DFT results

crystal, case, theory, remark, "TS energy shift, covered minus clean surface, gas-referenced [eV]"
reaction Ru(cod)(CO)3* + O* → Ru(cyclo[CCH2CH2CHCHCH2CH2CH])(CO)3* + OH* on Ru(0001) precovered with 7.5 O per nm², "1.59 nm² cell, cod: 1,5-cyclooctadiene", RPBE//rev-vdW-DF2, the clean surface's cell may differ in width; the clean surface's value is doubtful, 1.83